First-principles data

A surface In atom (bonded to 3 P, and to Si of the adsorbate; 0.2 Å below the adsorbate-free surface's top heavy atom) beside the adsorbed product of the step Si2Cl6 → SiCl3* + SiCl3* (SiCl3 = trichlorosilyl) on pristine InP(110) (adsorption density 0.68 nm⁻²) was studied in HSE06 ΔSCF on r²SCAN+rVV10 geometries (remark: its lab check passed, but had no case like this; the product may have lower forms), where its ΔE_B(In 3d5/2) relative to the substrate line equals 0.10 eV. Within PBEsol ΔSCF on r²SCAN+rVV10 geometries, a surface In atom (bonded to 5 O; 1.5 Å below the adsorbate-free surface's top heavy atom) beside the adsorbed product of the step O-H* + GaMe3 → O-GaMe2* + CH4 on hydroxylated bixbyite In2O3(111) surface with 3.4 bridging OH groups per nm² (adsorption density 0.56 nm⁻²) (remark: its lab check passed, but had no case like this; the product may have lower forms) is found to have a ΔE_B(In 3d5/2) relative to the substrate line of 0.49 eV.